At the RPBE level, fcc Cu Σ5(210)[001] STGB (Mn on a host site at the boundary) (one Mn atom per 0.14 nm² of boundary, pulled along its normal at 0 K with the lateral lattice held, 30-site bicrystal 3.6 Å across at its narrowest with boundaries 12 Å apart) (remark: not checked against measurements; too small to tell from the scatter between runs) shows a change in ideal tensile strength relative to the clean grain boundary of 1.6 %.